When adsorbed AlCl3 on Ge(110):H with every surface Ge site bearing one H (coverage 0.74 per nm², intact) is calculated with HSE06-D3//r²SCAN+rVV10 (remark: not checked against measurements), the E(adsorbate/surface) − E(surface) − ½E(Al2Cl6) is -0.20 eV.
When AlMe3 adsorbed on amorphous Si3N4 with 4.3 F and 4.3 NH per nm² (coverage 0.86 per nm², intact) is calculated with rev-vdW-DF2//r²SCAN+rVV10 (remark: not checked against measurements; one small patch, and a learned potential made the glass; the surface is metastable, as it has a lower form), the adsorption energy with respect to half a free trimethylaluminium dimer is -0.48 eV.
We ran r²SCAN+rVV10 on AlMe2Cl adsorbed on zinc-blende ZnS(110), with one H2S for each top Zn, a third of them split into SH and H (coverage 0.82 per nm², intact) (remark: not checked against measurements) and found that its adsorption energy referenced to half a gas-phase [AlMe2Cl]2 molecule is -0.59 eV.
We ran r²SCAN+rVV10 on the reaction GaH(g) → GaH* (adsorption of a growth species) on 2×2 Al adatom structure of clean AlN(0001) (1.00 nm² cell) (remark: not checked against measurements; includes a rearrangement of the surface) and found that its adsorption energy (negative values indicate binding) is -3.14 eV.